First-principles data

NbAl₂Ga intermetallic in I4̄m2, No. 119 / PW91 (remark: doubtful: it includes the strain energy of another functional's geometry) / energy of mixing from NbGa3 and NbAl3 in the I4/mmm structure -1.435 meV/atom